SnZn2Sb2 (#108) by BLYP (remark: doubtful: it includes the strain energy of another functional's geometry) → formation enthalpy 0.16 eV atom⁻¹
K3AgAu2As2 (#12) by DFT (PBEsol) → formation enthalpy -0.42 eV atom⁻¹
Ge4Te3Se (R-3m) by PET-OMAD-S (machine-learned potential) (remark: doubtful: it includes the strain energy of another functional's geometry) → formation enthalpy -0.10 eV atom⁻¹
HfNbVMoO6 (#146) by DFT (PBEsol) (remark: doubtful) → formation enthalpy -2.34 eV atom⁻¹